compound  case  functional  remark  result
low-density amorphous InGaZnO4 (4.75 g/cm³)  O atom (bonded to 2 In, 1 Ga and 1 Zn; 3.27 Å from the defect) at an O vacancy (charge +2; the missing O was bonded to 1 In, 1 Ga and 1 Zn; nearest metals Zn at 1.7 Å, In at 2.3 Å, Ga at 2.3 Å, Ga at 3.3 Å and Zn at 3.5 Å)  DFT-r2SCAN  not checked against measurements; a learned potential made the glass; without the cell's charged background, about 0.2 eV higher per unit of positive charge; with the core hole its sign may differ  initial-state O 1s core-level shift (CLS) from the mean O binding energy in the defect-free film 1.17 eV; O 1s binding energy shift without final-state effects, relative to the same atom in the absence of the defect 0.23 eV
dried amorphous SiO2, with strained, exposed Si and 1.4 free OH per nm²  MoCl5 adsorbed on a full inhibitor layer of aniline (bound by aniline → C6H6N* + H*; 1.4 per nm²), less one molecule per cell,, 1.45 nm² cell, gas at 10 Pa  transition-state theory on HSE06-D3(BJ)//r2SCAN+rVV10  not checked against measurements; one patch of a glass that a learned potential made; the slab has a lower form; with estimated vibrations  log10 of the fractional coverage of physisorbed or chemisorbed intact molecules in equilibrium with the gas at 400 °C, not counting reactions -5.3